Simulation summary

AlVO4 (space group No. 12), self-trapped hole (STH) / r²SCAN / polaron stabilization energy: 0.50 eV / energy level above the valence band maximum: 1.31 eV / strain energy of the distorted lattice: 0.81 eV / barrier height for site-to-site hopping: 0.10 eV
kesterite Cu2ZnGeS4 (space group I-4), Zn vacancy, in the growth that favours it most / r2SCAN with HSE06 band edges (remark: further charges may be stable) / ΔEf(q = -1) with the Fermi energy at the VBM: 2.15 eV / ΔEf(q = -2) with the Fermi energy at the VBM: 2.54 eV
Rb3PdH5 (space group No. 127), H interstitial / r2SCAN with HSE06 band edges / (0/+1) CTL above the VBM: 2.29 eV / (0/+1) CTL below the CBM: 1.51 eV / (-1/0) CTL above the VBM: 2.42 eV / (-1/0) CTL below the CBM: 1.38 eV
Ca2Pt6B(110) (space group No. 225), outermost layer 2 Pt, subsurface Ca2Pt2B / r²SCAN / scalar surface stress ½ Tr f (positive if tensile): 1.2 N/m
MgHg2Se2S (space group No. 36), neutral Hg vacancy, Hg-rich / r2SCAN+rVV10 / formation energy: 2.43 eV
LuFe0.75V0.25O3 (space group No. 62), random mixed crystal / HSE06 / calculated band gap: 2.30 eV
Ca3Ge2P4 (space group P21/c), Ca vacancy, site 4e at 0.22 0.18 0.01, in the growth that favours it most / r2SCAN with HSE06 band edges (remark: further charges may be stable) / ΔEf(q = -2) with the Fermi energy at the VBM: 3.24 eV
sinoite (Si2N2O), pair made of a N-on-O antisite defect and C incorporated on the N sublattice / r²SCAN / (+1/+2) CTL above the VBM: -0.56 eV / (0/+1) CTL above the VBM: 0.20 eV / (-1/0) CTL above the VBM: 1.43 eV / (-2/-1) CTL above the VBM: 2.85 eV